r2SCAN predicts that a boron–oxygen defect pair (B_Si–Oᵢ) in 4H-SiC (most stable configuration of each charge state) (remark: not checked against measurements) has a relaxation volume in charge state -1 with the Fermi level at the valence band maximum of 3.3 Å³, a V_rel (q = -1, EF = CBM) of 2.9 Å³, a change in formation energy per unit tensile biaxial strain in the (001) plane for charge state -1 with the Fermi level at the valence band maximum of -130 meV/%, a lowest slope of formation energy vs. tensile strain among defect orientations, uniaxial stress along [100], charge -1, Fermi level at the valence band maximum of -117 meV/% and a maximum strain derivative of the defect formation energy over orientations, uniaxial tension along [100], charge state -1, Fermi level at the VBM of 77 meV/%.
r2SCAN predicts that a single O vacancy at the (0001) growth fault (I1) in ZnO (P6₃mc) (net charge 0 e) has a relaxation volume far from the fault of -9.8 Å³.
HSE06 predicts that a cobalt interstitial defect (Coᵢ) in wurtzite GaN (most stable configuration of each charge state) (remark: not checked against measurements) has a relaxation volume in charge state +2 with the Fermi level at the valence band maximum of 11.5 Å³, a V_rel (q = +2, EF = CBM) of 23.7 Å³, a change in formation energy per unit tensile biaxial strain in the (001) plane for charge state +2 with the Fermi level at the valence band maximum of -294 meV/% and a slope of defect formation energy vs. tensile strain, uniaxial stress along [100], charge +2, Fermi level at the valence band edge of -100 meV/%.
PBEsol predicts that interstitial Sn in diamond-cubic Ge (Fd-3m) (in the lowest form on its migration path) (remark: a rival form or path lies close; the same calculation in r2SCAN missed its lab check) has a relaxation volume in charge state +2 with the Fermi level at the valence band maximum of 34.7 Å³ and a V_rel (q = +2, EF = CBM) of 48.8 Å³.
PBEsol gives a copper interstitial defect (Cuᵢ) in HfO₂ (Pca2₁) (most stable configuration on the diffusion path) (remark: not checked against measurements) a relaxation volume in charge state +2 with the Fermi level at the valence band maximum of 9.8 Å³ and a V_rel (q = +2, EF = CBM) of 13.5 Å³.
r2SCAN predicts that a molybdenum substitutional on aluminum (Mo_Al) in ScAl₃ (Pm3̄m) has a relaxation volume in a 216-site supercell of 2.5 Å³, a distance from the point-defect atom to the closest aluminum atom of 2.80 angstrom and a QTAIM charge of the Mo defect atom of -1.29 e.
HSEsol predicts that a magnesium–hydrogen defect pair (Mg_Al–Hᵢ) in theta-Al₂O₃ (most stable configuration of each charge state) (remark: the pair may not be bound; not checked against measurements) has a relaxation volume in charge state -2 with the Fermi level at the valence band maximum of 11.1 Å³, a V_rel (q = -2, EF = CBM) of -3.2 Å³, a change in formation energy per unit tensile biaxial strain in the (001) plane for charge state -2 with the Fermi level at the valence band maximum of -195 meV/% and a slope of defect formation energy vs. tensile strain, uniaxial stress along [100], charge -2, Fermi level at the valence band edge of -73 meV/%.
r2SCAN gives a vacancy of O next to interstitial H in HfSiO4 (I41/amd) (in its lowest form at each charge) (remark: not checked against measurements) a relaxation volume in charge state -3 with the Fermi level at the valence band maximum of 4.9 Å³, a V_rel (q = -3, EF = CBM) of -7.0 Å³, a change in formation energy per unit tensile biaxial strain in the (001) plane for charge state -3 with the Fermi level at the valence band maximum of -19 meV/%, a lowest slope of formation energy vs. tensile strain among defect orientations, uniaxial stress along [100], charge -3, Fermi level at the valence band maximum of -45 meV/% and a maximum strain derivative of the defect formation energy over orientations, uniaxial tension along [100], charge state -3, Fermi level at the VBM of 28 meV/%.